Computed values

Within HSE06, V_OH defect (one H inside an O vacancy) in amorphous InGaZnO4 (remark: a learned potential made the glass; not checked against measurements; the RPA puts such levels lower in energy; leaves out sites that trap nothing; some of its traps are shallow in r2SCAN, and may ionise in a larger cell) is found to have a standard deviation of the (+1/-1) charge transition level over sites of 0.25 eV and a site-to-site variation (standard deviation) of the +1/-1 level, after any energetically favorable hop at each charge of 0.25 eV.